According to PBEsol, Si diffusion in the Σ9 symmetric tilt grain boundary of fcc Rh with (114) boundary plane and [1-10] tilt axis (remark: the same calculation in r2SCAN missed its lab check) has an activation energy for migration of the Si–vacancy pair on Rh sites along [1-10] of 1.21 eV, an activation energy for migration of the Si–vacancy pair on Rh sites along [22-1] of 1.33 eV, an energy barrier for Si interstitial or interstitialcy migration along [1-10] of 0.50 eV and an energy barrier for Si interstitial or interstitialcy migration along [22-1] of 2.12 eV.